We ran HSE06 on the (110) facet of zinc-blende aluminum monophosphide in F-43m (3.8 Å film) and found that its VBM depth below vacuum is 6.56 eV.
We ran PBEsol on ordered AlP0.5As0.5 in Cm and found that its calculated largest energy gap near the Fermi level is 1.307 eV and its calculated HOMO-LUMO gap is 1.307 eV.
When CoNiSi4 in P4/mmm is calculated with PBE, the formation enthalpy is -0.43 eV/atom.
We ran PBE on Sn2CGe in R3m and found that its density of electronic states g(E) within roughly 0.4 eV on either side of the Fermi level is 0.209 states/eV per atom.
We ran rev-vdW-DF2 on HfTiS2Se2 in Pm (remark: doubtful) and found that its density of electronic states g(E) within roughly 0.2 eV on either side of the Fermi level is 0.128 states/eV per atom.
We ran HSE03 on ordered In0.5Ga0.5S0.25Se0.75 in P3m1 and found that its calculated largest energy gap near the Fermi level is 1.232 eV and its calculated HOMO-LUMO gap is 1.232 eV.
When the (11-20) facet of YInTeSe in R3m (4.2 Å film) is calculated with PBEsol, the VBM depth below vacuum is 5.01 eV.
When a Zr-on-Hf substitution in HfVSi in P4/nmm (12.5% Zr) is calculated with PBEsol, the density of electronic states g(E) within roughly 0.4 eV on either side of the Fermi level is 0.478 states/eV per atom.
When the (100) facet of LiBeAs in P4/nmm (7.5 Å film) is calculated with SCAN, the calculated Eg is 1.60 eV.
When the neutral Sn vacancy (6-fold site) in spinel tritin tetranitride (28-atom cell) is calculated with PBEsol, the calculated HOMO-LUMO gap is 0.000 eV.
We ran PET-MAD-S 1.6 (machine-learned potential) on an atomically thin sheet of Hf4Zr2Se11S and found that its formation enthalpy is -1.56 eV/atom.
We ran PBE on Co3Au in Pm-3m and found that its bulk modulus K is 180 GPa.
When a neutral Zr-on-Hf antisite in ordered Hf0.5Zr0.5O2 in P-4m2 (24-atom cell, from the pure elements) is calculated with LDA (remark: doubtful: it includes the strain energy of another functional's geometry), the defect formation enthalpy ΔHf is -0.04 eV.
We ran PBEsol on ZrTi3Si8 in Cm and found that its density of electronic states g(E) within roughly 0.4 eV on either side of the Fermi level is 0.281 states/eV per atom.
When the (11-20) facet of PbSiC2 in P3m1 (8.5 Å film) is calculated with PET-OMat-S (machine-learned potential), the surface energy per unit area is 0.89 J/m2.
When ordered As2S1.5Se1.5 in Cm is calculated with PBE+D3(BJ) (remark: doubtful), the hole eff. mass (directional harmonic avg.) is 0.732 m₀.